Crystal; Space group; Functional; Calculated smallest direct gap [eV]
CsYHgF6; P312; PBEsol; 3.445
rhombohedral Cd2YSbO6; R3, #146; HSE06; 3.506